{"compound": "hexagonal MoRuSi", "space_group": "P6̄m2", "method": "mBEEF", "volume [Å³/atom]": 14}
{"compound": "orthorhombic Cu₃Ag₃Sn₂", "space_group": "Pmm2", "system": "SL with (m, n) = (1, 1)", "method": "PET-OMat-S (machine-learned potential)", "volume [Å³/atom]": 17}
{"compound": "trigonal InCu₅", "space_group": "P3̄m1", "method": "MS-PBEl", "remark": "doubtful: it includes the strain energy of another functional's geometry", "energy of formation [eV/atom]": 0.2}
{"compound": "orthorhombic BaSrCaSnO", "space_group": "Pmm2", "system": "SL with (m, n) = (2, 2)", "method": "DFT (LDA)", "remark": "doubtful: it includes the strain energy of another functional's geometry", "energy of formation [eV/atom]": -1.7}
{"compound": "monoclinic Hf₈VMo", "space_group": "P2/m", "system": "SL with (m, n) = (1, 1)", "method": "DFT-PBEsol", "volume [Å³/atom]": 20}
{"compound": "OsRuN4", "space_group": "Pmn21", "system": "2 + 2 superlattice", "method": "PET-OMat-S (machine-learned potential)", "bulk modulus [GPa]": 311}
{"compound": "tetragonal Sr₂SiGeO₆", "space_group": "P4/mmm", "system": "SL with (m, n) = (1, 1)", "method": "DFT-PBEsol", "transverse speed of sound in a polycrystal [km/s]": 4.883, "elastic Debye temperature [K]": 736.4}
{"compound": "Sr3Pb3Sn2O2", "space_group": "R-3m", "system": "1 + 1 superlattice", "method": "HISS", "density of states within about 0.4 eV of the Fermi level [states/eV per atom]": 0.203, "shear modulus (Hill average) [GPa]": 29.44, "Young's modulus (Hill average) [GPa]": 74.52, "Poisson's ratio (Hill average)": 0.266, "longitudinal speed of sound in a polycrystal [km/s]": 3.551, "transverse speed of sound in a polycrystal [km/s]": 2.006}